With PET-OMat-S (machine-learned potential), we obtain for orthorhombic ordered GaP$_{0.2}$As$_{0.8}$ [Imm2] (ε$_{biax}$ = +1.5% in the (001) plane) a strain energy E$_s$ of 3.299 meV/atom and an average in-plane stress (tensile positive) of 1.489 GPa.
Calculations on orthorhombic zirconium tantalum niobium germanide (Zr$_2$TaNbGe$_2$) [Immm] (ε$_{biax}$ = -2.4% in the (001) plane) with r2SCAN yield a strain energy E$_s$ of 23.97 meV/atom and an average in-plane stress (tensile positive) of -8.903 GPa.
With PET-OMAD-S (machine-learned potential), we obtain for Sr2SnO4 [P42/ncm] (+2.4% biaxial strain in the (001) plane) a strain energy E$_s$ of 8.234 meV/atom and an average in-plane stress (tensile positive) of 3.590 GPa.
Calculations on C6H8Al2O4 [P-1] (+1% uniaxial strain along [001]) with PET-OMat-S+D3(BJ) (machine-learned potential) yield a strain energy E$_s$ of 0.040 meV/atom and a uniaxial stress (+ tensile, − compressive) of 0.118 GPa.
Calculations on tetragonal Fe$_4$Co$_2$PdNi intermetallic [P4mm] (uniaxially strained by -2% along [110]) with MACE-MPA-0 (machine-learned potential) yield a strain energy E$_s$ of 1.307 meV/atom and a uniaxial stress (+ tensile, − compressive) of -1.543 GPa.
Calculations on monoclinic B$_5$N$_3$As$_2$ [Cm] (ε$_{biax}$ = +2% in the (001) plane, all other strains zero) with MACE-MPA-0 (machine-learned potential) (remark: doubtful: it relaxed to a cell whose proportions differ from the given one's by over 8%) yield a strain energy E$_s$ of 9.062 meV/atom and an average in-plane stress (tensile positive) of 7.922 GPa.
Calculations on monoclinic Sn$_8$S$_4$SeTe$_3$ [C2/m] (uniaxially strained by +1% along [001]) with r2SCAN yield a strain energy E$_s$ of 0.421 meV/atom and a uniaxial stress (+ tensile, − compressive) of 0.507 GPa.
Calculations on cubic MgLa$_3$Ru intermetallic [Pm$\bar{3}$m] (ε$_{biax}$ = +1% in the (001) plane) with PET-MAD-S 1.6 (machine-learned potential) yield a strain energy E$_s$ of 0.883 meV/atom and an average in-plane stress (tensile positive) of 0.423 GPa.
With PBEsol, we obtain for tetragonal CoPt$_3$Al$_{12}$ intermetallic [P4/mmm] (ε$_{biax}$ = -1.5% in the (001) plane) (remark: doubtful) a strain energy E$_s$ of 6.092 meV/atom.
Calculations on CsRbNaYCl6 [F-43m] (-2.4% biaxial strain in the (001) plane) with LDA yield a strain energy E$_s$ of 8.669 meV/atom and an average in-plane stress (tensile positive) of -2.254 GPa.
Calculations on MAX-phase GaV$_2$C (uniaxially strained by -1% along [1$\bar{1}$00]) with PET-MAD-S 1.6 (machine-learned potential) yield a strain energy E$_s$ of 0.983 meV/atom and a uniaxial stress (+ tensile, − compressive) of -2.653 GPa.
Calculations on tetragonal niobium telluride (NbTe$_4$) [P4/mcc] (ε$_{biax}$ = -0.75% in the (100) plane) with PBEsol yield a strain energy E$_s$ of 0.573 meV/atom and an average in-plane stress (tensile positive) of -0.604 GPa.